Calculations on a Zn atom (bonded to 4 O; to 5 O without the defect; 2.53 Å from the defect) at an O vacancy holding one H (charge +1; as H on metal; the missing O was bonded to 1 In, 1 Ga and 1 Zn; nearest metals Ga at 1.8 Å, In at 2.1 Å, Zn at 2.5 Å, Ga at 2.8 Å and Zn at 3.4 Å) in amorphous In-Ga-Zn oxide (In:Ga:Zn = 1:2:1) with LAK on r2SCAN geometries (remark: such values missed their lab check; a learned potential made the glass) yield a quadrupole coupling C_Q of ⁶⁷Zn of -29.6 MHz.
Calculations on a Zn atom (bonded to 4 O at 1.90 to 2.05 Å) in amorphous InGaZnO$_4$ with a low mass density of 4.75 g cm⁻³ (defect-free, quenched sample 7) with HSE06 on r2SCAN geometries (remark: such values missed their lab check; a learned potential made the glass) yield a quadrupole coupling C_Q of ⁶⁷Zn of 23.7 MHz.
Calculations on a Zn atom (bonded to 4 O; 3.52 Å from the defect) at an O vacancy holding one H (charge +1; as H on metal; the missing O was bonded to 4 Zn; nearest metals Zn at 2.1 Å, Zn at 2.3 Å, Zn at 2.4 Å, Zn at 2.6 Å and Zn at 3.3 Å) in amorphous oxide with a metal composition of In:Ga:Zn = 1:1:4 with LAK on r2SCAN geometries (remark: such values missed their lab check; a learned potential made the glass; includes a lasting rearrangement of the glass) yield a quadrupole coupling C_Q of ⁶⁷Zn of 26.9 MHz.
Calculations on a Zn atom (bonded to 4 O at 1.90 to 2.01 Å) in amorphous oxide with a metal composition of In:Ga:Zn = 10:1:1 (defect-free, quenched sample 1) with r2SCAN with semicore states (remark: such values missed their lab check; a learned potential made the glass; the sign means little, as η is near 1) yield a quadrupole coupling C_Q of ⁶⁷Zn of 18.1 MHz.
Calculations on a Zn atom (neighbours O at 1.96, 1.97, 1.97 and 1.98 Å; nearest metal In at 2.94 Å; 2.2 Å from the defect) at an O vacancy (charge +2; the missing O was bonded to 2 In and 1 Zn; nearest metals In at 2.1 Å, Zn at 2.2 Å, In at 2.3 Å, Zn at 2.9 Å and In at 2.9 Å) in amorphous In-Zn oxide (In:Zn = 1:1) with r2SCAN meta-GGA (remark: such values missed their lab check; a learned potential made the glass) yield a quadrupole coupling C_Q of ⁶⁷Zn of -10.1 MHz and a field-gradient asymmetry η of 0.83.
Calculations on a Zn atom (bonded to 4 O; 3.90 Å from the defect) at an O vacancy (charge 0; the missing O was bonded to 1 Ga and 3 Zn; nearest metals Zn at 2.1 Å, Zn at 2.1 Å, Zn at 2.5 Å, Ga at 2.6 Å and Ga at 3.1 Å) in amorphous oxide with a metal composition of In:Ga:Zn = 1:3:6 with r2SCAN meta-GGA (remark: such values missed their lab check; a learned potential made the glass; the sign means little, as η is near 1) yield a quadrupole coupling C_Q of ⁶⁷Zn of -16.0 MHz and a field-gradient asymmetry η of 1.
Calculations on a Zn atom (bonded to 4 O; 2.86 Å from the defect) at interstitial H (charge +1; as a hydroxyl; nearest metals Zn at 2.4 Å, Zn at 2.4 Å, Zn at 2.5 Å, Zn at 2.9 Å and Zn at 2.9 Å) in amorphous In-Zn oxide (In:Zn = 1:3) with LAK on r2SCAN geometries (remark: such values missed their lab check; a learned potential made the glass; the sign means little, as η is near 1) yield a quadrupole coupling C_Q of ⁶⁷Zn of 22.4 MHz.
With r2SCAN meta-GGA, we obtain for a Zn atom (bonded to 4 O and 1 H; to 4 O without the defect; 1.84 Å from the defect) at an O vacancy holding two H (charge 0; as two H on metals; the missing O was bonded to 2 In, 1 Ga and 1 Zn; nearest metals In at 2.1 Å, In at 2.1 Å, Ga at 2.3 Å, Zn at 2.8 Å and Ga at 3.3 Å) in amorphous In-Ga-Zn oxide (In:Ga:Zn = 3:1:2) (remark: such values missed their lab check; a learned potential made the glass; includes a lasting rearrangement of the glass) a quadrupole coupling C_Q of ⁶⁷Zn of -34.2 MHz and a field-gradient asymmetry η of 0.68.